formula	symmetry	system	functional	result
TiN	I4/mmm	under +0.75% of biaxial strain in the (001) plane	DFT (LDA)	density of states N(E) averaged over approximately E_F ± 0.4 eV 0.415 states/eV per atom
Mg6Al2ScGaO12	Pm	-	DFT-PBEsol	ΔE_f -2.71 eV/atom
HfSnS3Se	P3m1	-	DFT (LDA)	theoretical widest band gap in the vicinity of the Fermi level 0.480 eV; theoretical energy gap between occupied and unoccupied states 0.480 eV
MoS3SeTa	P3m1	antimony-on-sulfur substitution (site 1 of 3), 1 out of 12	rev-vdW-DF2	density of states N(E) averaged over approximately E_F ± 0.4 eV 0.344 states/eV per atom
In4STe3	Pm	-	PBE+D3(BJ)	cell volume per atom 33.1 Å^3/atom
Mo4SSeTe6	P3m1	neutral Mo vacancy (site 2 of 4), 36-atom cell	r2SCAN+rVV10	average outward breathing displacement of the defect's nearest neighbours -0.090 Å; displacement d_max of the most displaced host atom 0.114 Å
1T-HfSe2	P-3m1	sheet, 3 layers	DFT (LDA)	EA 5.36 eV
AsGa3PSb	P3m1	-	PET-MAD-S 1.6+D3(BJ) (machine-learned potential)	Voigt–Reuss–Hill shear modulus 38.71 GPa; VRH Young's modulus 96.61 GPa; C11 118.7 GPa; C12 37.42 GPa; C13 31.39 GPa; C33 137.8 GPa